DFT results

According to HSE06@PBE, zinc-blende ZnSe (F-43m) (-2.4% axial strain in the [001] direction) has a calculated electronic band gap of 2.33 eV. In the lab, unstrained ZnSe (zincblende, F-43m) shows a band gap of 2.67 eV.